DFT results

Compound, Symmetry, Functional, Remark, Energy of mixing from Ba3Se and Ba3Te in the R-3m structure [meV/atom]
Ba9TeSe2, #12, AM05, doubtful: it includes the strain energy of another functional's geometry, 2.906